Simulation summary

Within PBEsol, Ag2WO4 [Fd-3m] is found to have a m<sub>e</sub>* of 0.58 m_e.
Within PBE, monoclinic CdGe<sub>2</sub>MgO<sub>4</sub> [Pm] (remark: doubtful) is found to have a m<sub>e</sub>* of 0.59 m_e.
rhombohedral ordered In<sub>0.5</sub>Sc<sub>0.5</sub>N [R3m] was studied in rev-vdW-DF2, where its m<sub>e</sub>* equals 0.18 m_e.
Within PBEsol, tetragonal HfWO<sub>5</sub> (hafnium tungsten oxide) [I4mm] is found to have a m<sub>e</sub>* of 0.43 m_e.